DFT results

Calculations on CsKCa2Sb2 (space group P4mm) with LDA+SOC yield a formation energy per atom of -0.86 eV/atom.